[r2SCAN] V₂Zn₃N₅ (space group No. 36): magnetic moment per atom = 0.00 Bohr magnetons per atom
[r2SCAN] lutetium oxide (space group No. 62): enthalpy of formation = -3.81 eV atom⁻¹; vs measured: Lu2O3 (Ia-3): formation enthalpy -1878.2 kJ/mol (298.15 K)
[r2SCAN] La₃Ca₂Ge₅ (space group No. 63): mass per unit volume = 5.46 g/cm3, formation energy ΔE_cp relative to the most competing phases = 38 meV atom⁻¹, E_coh per atom = 4.39 eV atom⁻¹, DOS at E_F = 0.40 per eV per atom
[r2SCAN] MnMg₂H₆ (space group No. 225): maximum local magnetic moment = 0.76 μ_B, volume magnetization μ_0M = 0.17 T, Fermi-level spin polarization magnitude = 100 %, FM stabilisation energy against the most favourable competing order = 15 meV per magnetic atom